Calculations on a complex of a C-for-O substitution and an Y-for-Zr substitution in baddeleyite (ZrO2) (charge +2, spin 1/2, on the O site with 3 Zr at a mean 2.09 Å, about C1 symmetry, nucleus: Zr with 6 O at 2.07 to 2.24 Å and 1 C at 2.31 Å, 2.31 Å from the atom with the most spin) with r²SCAN on HSE06 geometries (remark: the isotropic part is numerically unsure by about 3 MHz; the isotropic part lacks core polarization; in a test radical the isotropic part was over 25% off the all-electron value) yield an isotropic hyperfine parameter a for zirconium-91 of -15.2 MHz.

With HSE06, we obtain for a complex of an Y-for-Zr substitution and a H interstitial in HfZrO4 (Pc) (polar orthorhombic phase, Hf and Zr in alternate (001) planes, charge -1, spin 1/2, about C1 symmetry, nucleus: Zr with 7 O at 2.05 to 2.25 Å, 3.53 Å from the atom with the most spin) (remark: hardly checked against measurements for such a metal; this charge is never the stable one; much of the isotropic part may be the PAW potential's error; the isotropic part is numerically unsure by about 3 MHz; the orbital term is left out, and may be large; the isotropic part lacks core polarization) an isotropic hyperfine parameter a for zirconium-91 of -11.5 MHz.